{"compound": "CuAu₃Ag₂In₄Sn₂", "space_group": "Amm2", "method": "PBEsol", "volume [Å³/atom]": 21.9}
{"compound": "CsZnInCl₆", "space_group": "P312", "method": "PBEsol+D3", "lowest optical phonon at the zone centre (negative if imaginary) [cm⁻¹]": 44.62}
{"compound": "ilmenite-type MgGeO₃", "system": "uniaxial strain ∥ [11̄00]: -1%", "method": "optPBE-vdW", "electron effective mass [m_e]": 0.34}
{"compound": "Co₂NiCu₃", "space_group": "P3m1", "method": "EAM (force field)", "remark": "without LO-TO splitting", "highest zone-center phonon [cm-1]": 293}